{"compound": "Au-Ag compound Au₂Ag₃", "space_group": "Immm, No. 71", "system": "(0 0 1) surface plane, 21.5 Å film", "method": "r2SCAN", "density of states N(E) averaged over approximately E_F ± 0.2 eV [states/eV per atom]": 0.250}
{"compound": "Li-Ca-Sn compound LiCaSn", "space_group": "P-6m2, No. 187", "system": "(11-20) surface plane, 4.9 Å film", "method": "WC", "density of states N(E) averaged over approximately E_F ± 0.2 eV [states/eV per atom]": 0.452}
{"compound": "BiMnSe₃ (bismuth manganese selenide)", "space_group": "P2₁/m, No. 11", "system": "(0 1 0) surface plane, 12.7 Å film", "method": "r2SCAN", "density of states N(E) averaged over approximately E_F ± 0.2 eV [states/eV per atom]": 0.307, "spin polarization around the Fermi energy [%]": 76.20, "largest single-site spin moment (m_max) [μ_B]": 3.666}
{"compound": "Fe-Pt compound Fe₂Pt₃", "space_group": "Fdd2, No. 43", "system": "(1 0 0) surface plane, 9.2 Å film", "method": "HSE06", "density of states N(E) averaged over approximately E_F ± 0.2 eV [states/eV per atom]": 0.304, "spin polarization around the Fermi energy [%]": -15.39, "largest single-site spin moment (m_max) [μ_B]": 3.639}
{"compound": "SrN (strontium nitride)", "space_group": "C2/m, No. 12", "system": "(0 0 1) surface plane, 13.3 Å film", "method": "r²SCAN+D3(BJ)", "density of states N(E) averaged over approximately E_F ± 0.2 eV [states/eV per atom]": 0.621}
{"compound": "Ru-Ir compound Ru₅Ir₄", "space_group": "I4/mmm, No. 139", "system": "(1 0 0) surface plane, 8.0 Å film", "method": "PBEsol", "density of states N(E) averaged over approximately E_F ± 0.2 eV [states/eV per atom]": 1.346}
{"compound": "Sc-Au-Al compound Sc₅AuAl₄", "space_group": "P4/mmm, No. 123", "system": "(1 1 0) surface plane, 9.5 Å film", "method": "PBEsol", "density of states N(E) averaged over approximately E_F ± 0.2 eV [states/eV per atom]": 0.783}
{"compound": "ZrIrNiAl", "space_group": "F-43m", "system": "(110) surface, 4.4 Å film", "method": "PBEsol", "density of states N(E) averaged over approximately E_F ± 0.2 eV [states/eV per atom]": 0.871}
{"compound": "Ca-Y-Au compound Ca₂YAu₃", "space_group": "Cmmm, No. 65", "system": "(0 1 0) surface plane, 22.8 Å film", "method": "r²SCAN+SOC", "density of states N(E) averaged over approximately E_F ± 0.2 eV [states/eV per atom]": 0.568}
{"compound": "La₂NTe(0 0 1) surface", "space_group": "P4/nmm, No. 129", "system": "9.3 Å film", "method": "HSE06", "density of states N(E) averaged over approximately E_F ± 0.2 eV [states/eV per atom]": 0.366}
{"compound": "YPt₂GaGe (yttrium platinum gallium germanide)", "space_group": "P4/nmm, No. 129", "system": "(1 0 0) surface plane, 8.3 Å film", "method": "PBEsol", "remark": "doubtful", "density of states N(E) averaged over approximately E_F ± 0.2 eV [states/eV per atom]": 0.475}
{"compound": "Nb2Fe", "space_group": "I4/mmm", "system": "(100) surface, 4.7 Å film", "method": "PBEsol", "density of states N(E) averaged over approximately E_F ± 0.2 eV [states/eV per atom]": 1.064, "spin polarization around the Fermi energy [%]": -5.62, "largest single-site spin moment (m_max) [μ_B]": 2.292}
{"compound": "Zr-Co-Sn compound Zr₂Co₂Sn", "space_group": "Cmmm, No. 65", "system": "(1 1 0) surface plane, 3.7 Å film", "method": "LDA", "remark": "doubtful", "density of states N(E) averaged over approximately E_F ± 0.2 eV [states/eV per atom]": 1.048}
{"compound": "Y5ScCu4", "space_group": "P4/mmm", "system": "(110) surface, 7.3 Å film", "method": "HISS", "density of states N(E) averaged over approximately E_F ± 0.2 eV [states/eV per atom]": 0.865}
{"compound": "Sr-Mg-Ga compound SrMgGa₄", "space_group": "P-6m2, No. 187", "system": "(11-20) surface plane, 4.4 Å film", "method": "vdW-DF3-opt2", "remark": "doubtful", "density of states N(E) averaged over approximately E_F ± 0.2 eV [states/eV per atom]": 0.720}
{"compound": "Ti-Cu-Al compound TiCu₂Al₄", "space_group": "R3m, No. 160", "system": "(11-20) surface plane, 7.0 Å film", "method": "SG4", "density of states N(E) averaged over approximately E_F ± 0.2 eV [states/eV per atom]": 0.580}
{"compound": "Ca-Sn compound Ca₃Sn", "space_group": "P6₃/mmc, No. 194", "system": "(0001) surface plane, 11.1 Å film", "method": "r²SCAN+SOC", "density of states N(E) averaged over approximately E_F ± 0.2 eV [states/eV per atom]": 0.664}
{"compound": "BaRhPdSb₂ (barium rhodium palladium antimonide)", "space_group": "P4/nmm, No. 129", "system": "(1 0 0) surface plane, 7.0 Å film", "method": "PBEsol", "density of states N(E) averaged over approximately E_F ± 0.2 eV [states/eV per atom]": 0.817}
{"compound": "Hf₄AuZnC₂ (hafnium gold zinc carbide)", "space_group": "P-6m2, No. 187", "system": "(11-20) surface plane, 8.1 Å film", "method": "PBEsol", "density of states N(E) averaged over approximately E_F ± 0.2 eV [states/eV per atom]": 0.614}
{"compound": "Mg-Cu compound MgCu₅", "space_group": "C2/m, No. 12", "system": "(1 1 0) surface plane, 10.0 Å film", "method": "r²SCAN+rVV10", "density of states N(E) averaged over approximately E_F ± 0.2 eV [states/eV per atom]": 0.335}
{"compound": "V3Ni2", "space_group": "I4/mmm", "system": "(001) surface, 9.5 Å film", "method": "SCAN+rVV10", "density of states N(E) averaged over approximately E_F ± 0.2 eV [states/eV per atom]": 1.258}
{"compound": "Rh-In compound RhIn₂", "space_group": "P-62m, No. 189", "method": "PBEsol", "density of states N(E) averaged over approximately E_F ± 0.2 eV [states/eV per atom]": 0.317, "modulus of rigidity (Hill average) [GPa]": 35.69, "Young's modulus E in the Hill approximation [GPa]": 97.01, "elastic stiffness coefficient c11 [GPa]": 174.6, "elastic stiffness coefficient c12 [GPa]": 109.6, "elastic stiffness coefficient c13 [GPa]": 99.48}
{"compound": "La-Y compound La₂Y₃", "space_group": "R-3m, No. 166", "system": "(10-11) surface plane, 9.3 Å film", "method": "BEEF-vdW", "density of states N(E) averaged over approximately E_F ± 0.2 eV [states/eV per atom]": 1.981}
{"compound": "Ir-Rh-Al compound Ir₂RhAl₈", "space_group": "Immm, No. 71", "system": "(0 0 1) surface plane, 11.4 Å film", "method": "HSE06", "density of states N(E) averaged over approximately E_F ± 0.2 eV [states/eV per atom]": 0.249}